Computed values

TiNb2CN2 [I4/mmm, no. 139] by GGA-PBEsol → E_form -1.19 eV/atom